{"formula": "PdS2Br6", "sg": "P-1", "case": "at 4 GPa", "xc": "r2SCAN+rVV10", "remark": "doubtful", "hole eff. mass (directional harmonic avg.) [m_0]": 0.548}
{"formula": "CH4N2Se", "sg": "P-421m", "xc": "r2SCAN+D4", "remark": "doubtful", "hole eff. mass (directional harmonic avg.) [m_0]": 2.252}